Calculated properties

PBEsol on rescaled r2SCAN geometries predicts that a free-standing 0.67 nm thick (0001) film of Re (P63/mmc) (3 atomic layers, 300 K, current along [1-100]) (remark: not checked against measurements) has a width-normalized ballistic conductance of 16.1 G₀/nm, a ballistic conductance per unit cross-sectional area of 1.87 ×10¹⁵ S/m², a ballistic conductance per unit area relative to bulk of 1.62 and a σ/σ_bulk in the constant relaxation time approximation with τ = τ_bulk of 1.64.

rev-vdW-DF2 predicts that an ordered monolayer of the phosphonic acid C6H7O3P (R-PO(OH)2 → RPO3* + H2, R = phenyl) on uncoated NiAl(110) substrate (Γ = 3.46 molecules nm⁻², 2/cell) (remark: not checked against measurements; the molecules pull a cation off the surface, and may etch it) has an energy change per molecule on reaction of the gas with the uncoated surface (negative if energy is released) of -3.10 eV and a monolayer formation energy per unit area from the uncoated surface and the gas (negative if favourable) of -10.7 eV/nm².

r2SCAN meta-GGA predicts that an O atom (bonded to 3 In and 1 Ga; 2.51 Å from the defect) at interstitial H (charge -1; as a hydroxyl; nearest metals In at 2.4 Å, In at 2.5 Å, In at 2.5 Å, In at 2.6 Å and Ga at 3.0 Å) in amorphous indium-gallium oxide (2:1 In:Ga) (remark: such values missed their lab check; a learned potential made the glass; metals trap two of the electrons, and in HSE06 such forms are almost never as stable as charge +1; includes a lasting rearrangement of the glass) has a ¹⁷O quadrupole coupling constant (C_Q) of -2.72 MHz and a quadrupolar asymmetry of 0.36.

r2SCAN+rVV10//rev-vdW-DF2 predicts that Si2H6* → SiH3SiH2* + H* on the Si-terminated CoSi2(111) surface with 1.8 PF3/nm² preadsorbed (1.12 nm² surface supercell) (remark: the same calculation in rev-vdW-DF2 missed its lab check on clean surfaces' barriers; the barrier may be far too high, as the top wasn't joined to the reactant; any barrier to entering the layer is left out; no saddle, as the path falls straight to the products) has a maximum energy along the proposed reaction path, relative to the gas-phase reactant of -0.24 eV.

r2SCAN meta-GGA predicts that the Mg-P pair (MgIn–PIn) in InP (indium monophosphide) (charge 0, C1 symmetry, local vibrational mode: the 9th highest of 12 found about its light atoms, in a phonon gap) (remark: further local modes may be missing) has a fractional contribution of the defect's magnesium atom to the kinetic energy of the mode of 0.26, a fraction of the mode's kinetic energy on one P atom 2.25 Å from the defect P atom of 0.07, a fractional contribution to the mode kinetic energy from a P neighbour 2.55 Å away from the Mg of the defect of 0.07, a fractional contribution of the defect's phosphorus atom to the kinetic energy of the mode of 0.07, a greater of the fractional contributions to the mode kinetic energy from the 2 P neighbours 2.51 Å away from the Mg of the defect of 0.04 and a fractional contribution of a nearby indium atom to the kinetic energy of the mode (greater of 2 such contributions) of 0.04.

r2SCAN meta-GGA predicts that an O vacancy with added N near the interface of orthorhombic HfO2(100) on amorphous SiO2 (0.3 Å into the orthorhombic HfO2 from interface 1) (remark: one site in one model; the defect moves or rebonds away from this site; includes a wider rearrangement of the stack; not checked against measurements) has a binding energy (positive if bound) relative to a free N atom (Fermi level at the VBM of orthorhombic HfO2) of 6.01 eV.

r2SCAN meta-GGA gives interstitial Ir (Ir(i)) diffusion in hexagonal MoC (molybdenum monocarbide) (No. 187) (remark: not checked against measurements) an activation energy for migration within the (001) plane of 1.08 eV, an upper-bound activation energy for migration in three dimensions of 3.08 eV, a solution energy at the highest saddle point, relative to bulk Ir of 10.65 eV, a true interstitial energy above the ground-state configuration on a host lattice site of 0.51 eV and a migration barrier for purely interstitial diffusion, without occupying a host lattice site of 4.43 eV.

transition-state theory with Eckart tunneling on ωB97M-V//ωB97X-D3(BJ) gives the addition channel of the gas-phase WOF4 + HBr reaction leading to W(OH)BrF4 (remark: not checked against measurements; may be far slower at low pressure) a log10 of the bimolecular rate constant in cm³/(molecule·s) at 100 °C (high-pressure limit) of -25.5, a log10 of the bimolecular rate constant in cm³/(molecule·s) at 200 °C (high-pressure limit) of -23.0, a log10 of the bimolecular rate constant in cm³/(molecule·s) at 300 °C (high-pressure limit) of -21.2 and a log10 of the bimolecular rate constant in cm³/(molecule·s) at 400 °C (high-pressure limit) of -20.0.

rev-vdW-DF2//r2SCAN+rVV10 predicts that the ligand transfer Cl* + BBr3 → Br* + BClBr2, which hands Br to a top Cu atom (originally bonded to 3 Cl) on (110) CuCl (surface unit cell of 1.60 nm²) (remark: r2SCAN+rVV10 missed its lab check on barriers; the whole slab distorted, so it may not be the real surface) has a forward activation barrier starting from the adsorbed reactant of 0.44 eV, a transition-state energy vs. reactants at infinite separation of -0.02 eV and an E_TS − E_intermediate for the reverse step of 0.11 eV.

TASK gives a Ga dangling bond (backed by three N) with added NH2 near the interface of HfO2 on GaN(0001) (0.7 Å inside GaN from interface 1, HfO2/GaN on the (0001) Ga face) (remark: one site in one model; shallow levels aren't counted; a lower structure may be missing; the passivant also bonds to other atoms; its depth differs with its charge) a most stable defect charge state with the Fermi energy at the valence-band maximum of GaN of 2 e and a stable defect charge state at E_F = E_C of GaN of 0.00 e.

r2SCAN meta-GGA gives Sc on Hf's site next to a vacancy of O in HfZrO4 (Pc) (on the O site with 2 Hf + 1 Zr neighbours at a mean 2.11 Å, net spin 0 μB at charge +1 and 1 μB at charge 0) (remark: this method missed its lab check) a transition level ε(0/+) measured from the VBM of 3.25 eV and a transition level ε(0/+) measured down from the CBM of 1.22 eV.

r2SCAN+rVV10 gives hexagonal MoS2 (moly disulfide) (No. 194) (polytype 2H, tensile axis [10-10], other σ_ij = 0) an E_strain at tensile strain ε = 30% of 588.5 meV atom⁻¹.

HSE06 hybrid DFT predicts that an N atom (bonded to 4 Si at 1.80 to 2.03 Å; 2.0 Å from the defect's centre; 5.5 Å into the amorphous Si3N4 from the other interface) at a Si dangling bond (backed by three N) (charge +1; 6.4 Å into the amorphous Si3N4 from the interface) in a stack of SiO2 on Si3N4 (model 2) (remark: one small model of the interface) has a q_IAO(N) in the ground state of -1.04 e.

harmonic transition-state theory on RPBE//rev-vdW-DF2 predicts that the reaction AlH3I* → AlH3* + I* on Al/Cu-terminated η2-CuAl(001) (axes b < c < a) has a log10 of the rate constant of the forward reaction in s⁻¹ at 200 °C of 5.7, a log10 of the rate constant of the forward reaction in s⁻¹ at 300 °C of 6.8, a log10 of the rate constant of the forward reaction in s⁻¹ at 400 °C of 7.7 and a log10 of the site-normalized backward rate constant in s⁻¹ at unit coverages, 300 °C of 7.0.

HSE06 ΔSCF on r2SCAN+rVV10 geometries gives a surface O atom (bonded to 2 Al, and to Al of the adsorbate; accepting an H bond from O; level with the adsorbate-free surface's top heavy atom) beside the adsorbed product of the step O-AlMe2* → O-Al(CH2)* + CH4 (earlier: AlMe3 monomer binds at O-H and loses Me as CH4) on hydroxylated α-Al2O3(0001), with 15.3 bridging OH per nm² (coverage 0.73 per nm²) (remark: its lab check passed, but had no case like this; the product may have lower forms) an O 1s core ionization energy (relative to the vacuum level of the surface with no adsorbate, calibrated using one experimental peak) of 533.66 eV and a binding energy offset of the oxygen 1s photoemission peak from the substrate's own peak of -0.50 eV.

r2SCAN meta-GGA gives a (V_N + 2H) defect near the interface of Si3N4 on the polar surfaces of Al0.25Ga0.75N (in the Al0.25Ga0.75N layer, 1.4 Å from its metal-polar (0001) boundary with Si3N4 (interface 1)) (remark: one site in one model; its depth differs with its charge; this method missed its lab check) a N-H bond distance, charge state +1 of 1.032 angstrom, a harmonic-approximation N-H stretch wavenumber ν̃ at q = +1 of 3179 1/cm, an anharmonic N-H stretch LVM frequency, charge state +1 of 2943 1/cm, a harmonic N–D stretching frequency, charge state +1 of 2323 1/cm and an anharmonic ν(N-D), q = +1 of 2197 1/cm.

r2SCAN+rVV10//rev-vdW-DF2 gives the reaction Rh(MeCp)(chd)* → Rh(cyclo[CH2CHCHCHCHCH])(MeCp)* + H* on Rh(100) (chd: 1,3-cyclohexadiene) (remark: the same calculation in rev-vdW-DF2 missed its lab check; an adsorbed state has a lower form, perhaps behind a barrier; a lower path, on which other bonds change too, may exist) an activation energy from the adsorbed reactant of 0.86 eV.

LAK on r2SCAN geometries predicts that an O atom (of a hydroxyl; neighbours Zn at 1.93 Å (which has 4 O), In at 2.06 Å (5 O); H at 0.972 Å; 0.97 Å from the defect) at interstitial H (charge -1; as a hydroxyl; nearest metals In at 2.5 Å, Zn at 2.7 Å, Zn at 2.7 Å, In at 3.6 Å and Ga at 3.6 Å) in low-density a-InGaZnO4 model with ρ = 4.75 g·cm⁻³ (remark: such values missed their lab check; a learned potential made the glass; metals trap two of the electrons, and in HSE06 such forms are almost never as stable as charge +1) has a ¹⁷O quadrupole coupling constant (C_Q) of -6.85 MHz and a quadrupolar asymmetry of 0.47.

HSE06 hybrid DFT gives Tc replacing Si (TcSi) in α-quartz silicon(IV) oxide (No. 154) (charge -1, spin 2, about C2 symmetry, nucleus: O with 1 Si at 1.57 Å and 1 Tc at 1.93 Å, 1.93 Å from the atom with the most spin, mean of 2 alike) a p contribution to the site's PAW-sphere spin magnetisation of 0.070 electrons.

r2SCAN meta-GGA predicts that a free-standing 0.59 nm thick (001) film of TaAs (I41md) (4 atomic layers, unlike faces with the top one Ta-terminated, with 8.4 H atoms/nm² adsorbed in an ordered layer on the top face) (remark: not checked against measurements; magnetic here, unlike the bulk, perhaps spuriously) has a hydrogen adsorption energy ΔE_ads per adatom (referenced to ½ H2, negative if favorable, without zero-point correction) of -1.02 eV.

HSE06 hybrid DFT gives Ge on Si's site with added H near the interface of nitrided SiO2 on the polar faces of 4H-SiC (nitrided SiO2/4H-SiC interface 1 (Si face, (0001)), 3.2 Å into the 4H-SiC) (remark: one site in one model; not checked against measurements) a ΔE_rxn of passivation by atom exchange with molecular H2 (< 0 if exothermic, mid-gap Fermi level in 4H-SiC) of 1.72 eV.

RPBE//r2SCAN+rVV10 gives the reaction PH2* + H* → PH* + H2(g) (elimination from an adsorbed fragment; the group's H leaves with the other site's H) at the two atoms of one dimer (Ge-PH2 and Ge-H) on otherwise H-covered Ge(001)-2×1 (2.56 nm² cell) (remark: not checked against measurements; the path's product lies well above the lowest) a reaction energy with products at infinite separation of 1.75 eV, a pre-desorption reaction energy (to adsorbed products) of 1.76 eV and a desorption energy of the gas-phase product of -0.02 eV.

transition-state theory on rev-vdW-DF2//r2SCAN+rVV10 gives the etch step *HfCl2 + *O + HF(g) + HF(g) → *HfCl2-F + *O-H + HF(g), where F is shared with Hf (HF splitting its H-F bond over HfCl2 and O, with a second HF as the proton's relay) on chlorinated monoclinic HfO2(-111), with 2.3 terminal Cl and 6.9 bridging Cl per nm² (at a site where one Hf atom starts bonded to O at 1.98, O at 2.03, O at 2.06, O at 2.17, O at 2.31, Cl at 2.42, Cl at 2.73 Å, 1.31 nm² cell) (remark: not checked against measurements; a higher saddle may lie on the way; includes the strain of a crowded layer) a log10(k/s⁻¹) from the adsorbed state at 25 °C of -10.7, a log10(k/s⁻¹) from the adsorbed state at 250 °C of -1.7 and a log10(k/s⁻¹) from the adsorbed state at 600 °C of 3.0.

r2SCAN with HSE06 band edges predicts that Mo replacing Mg (MoMg) in cubic Zn3MgSe4 (No. 215) (ordered alloy, at the chemical-potential limit that minimizes the defect formation energy, μ_Mo = 0 eV and μ_Mg = -1.83 eV referenced to the elements) (remark: not checked against measurements) has a formation energy E_f of the defect with charge +2 for a Fermi level at the top of the valence band of -0.23 eV, a formation energy E_f of the defect with charge +1 for a Fermi level at the top of the valence band of 0.96 eV, a formation energy E_f of the defect with charge 0 for a Fermi level at the top of the valence band of 2.75 eV, a formation energy E_f of the defect with charge -1 for a Fermi level at the top of the valence band of 5.32 eV and a defect formation energy with E_F halfway between the VBM and CBM of 2.28 eV.